When atomic Cl adsorbed on bare Ru(10-10) (coverage 1.09 per nm²) is calculated with r2SCAN+rVV10, the shortest bond length between an Cl atom of the adsorbate and an Ru atom of the surface is 2.39 Å.